{"formula": "RbNdMo2O8", "sg": "Pbcn", "xc": "r2SCAN", "remark": "4f moments left out", "magnetic moment [μB per atom]": 0.00}